Calculated properties

cubic Pt3Bi3O11 (Pn-3) was studied in r2SCAN meta-GGA, where its ⟨V_Bader⟩(Bi) equals 17.0 Å3, its ⟨V_Bader⟩(Pt) equals 12.0 Å3 and its ⟨V_Bader⟩(O) equals 11.0 Å3. tetragonal Cu3PdMg4 (P4/mmm) was studied in r2SCAN meta-GGA, where its Drude plasma energy ħΩ_p equals 7.68 eV, its Fermi velocity vF (rms) equals 10.8 ×10⁵ m/s, its product of resistivity and mean free path equals 9.26 ×10⁻¹⁶ Ω m², its plasma frequency along the direction where it is lowest equals 7.45 eV, its max. plasma freq. equals 7.79 eV and its resistivity × MFP along the best axis equals 8.99 ×10⁻¹⁶ Ω m². hexagonal RuMgAs (P-62m) was studied in r2SCAN meta-GGA, where its unscreened Drude plasma energy equals 2.92 eV, its minimum unscreened plasma energy over polarizations equals 1.91 eV, its lowest plasmon energy ħω_pl equals 19.44 eV, its fraction of incident sunlight absorbed by an opaque specimen equals 47 %, its light transmittance τv of a 10 nm layer equals 30 % and its bandwidth of hyperbolic dispersion equals 0.08 eV. Within r2SCAN meta-GGA, cubic AlAsTe (P2_13) is found to have a rigidity modulus of 42.2 GPa, an elastic modulus of 105 GPa, a Poisson ratio of 0.24, a density of 5.52 g/cm³, an inverse volume compressibility of 67.7 GPa and an A^U of 0.63.